At the PET-OMAD-S (machine-learned potential) level, C1 In2 N1 Ti6 (Fm-3m, cubic) shows a S-wave velocity of the polycrystalline material of 3.249 km/s and a Debye temperature Θ_D from the average sound velocity of 443.1 K. At the M06-SX level, Hg2Zn2Se3Te (R3m) shows a calculated band gap of 0.71 eV. At the r2SCAN level, YNbN2 (P63/mmc) shows an a-axis length of 3.188 Å, a lattice constant c of 11.06 Å, a theoretical density of 7.156 g/cm³, an average nearest-neighbor distance of 2.280 Å, a shortest center-to-vertex distance in the Nb coordination polyhedron of 2.256 Å and a maximum first-shell bond length around niobium of 2.256 Å. At the optB86b-vdW level, rutile-type osmium dioxide shows a DOS near E_F (about ±0.2 eV) of 0.524 states/eV per atom. At the HSE06 level, In1 O2 Sc1 (R-3m, rhombohedral) shows a DOS near E_F (about ±0.2 eV) of 0.175 states/eV per atom and an avg. Fermi velocity v_F of 3.785 10⁵ m/s. At the PBE0-1/3+SOC level, Al3 As7 Ga2 In2 (R3m, rhombohedral) (in the unit cell of In2Ga2Al3P7) shows a calculated E_g^dir of 2.520 eV. At the HSE12s level, Ag2 Al2 Se3 Te1 (C2, monoclinic) shows a calculated E_g^dir of 2.285 eV. According to HSE06, rubidium hydrogen sulfide (Cmcm, orthorhombic) ((001) biaxial strain, ε = +1%) has a calculated E_g^dir of 4.190 eV. According to AM05, Ir1 Ti1 (Pm-3m, cubic) has a DOS near E_F (about ±0.2 eV) of 1.666 states/eV per atom and a total energy with respect to the Cmmm structure of 108.2 meV atom⁻¹. According to r2SCAN, Ba3S2Se (P-3m1) has a calculated band gap of 2.45 eV. According to PBEsol, Au3 Pt2 Sr1 (P6/mmm, hexagonal) has an average volume per atom of 19.7 Å3/atom. According to r2SCAN, Mg5 S1 Se1 Te3 (R3m, rhombohedral) (uniaxial strain ∥ [0001]: -0.8%) has a calculated E_g^dir of 2.342 eV.